DFT results

SOGGA run on Y₃NiGa₃Sn₂ (P-62m), (10-10) surface plane, d_slab = 12.4 Å finished: electronic density of states near the Fermi level (within about 0.2 eV) = 0.519 states/eV per atom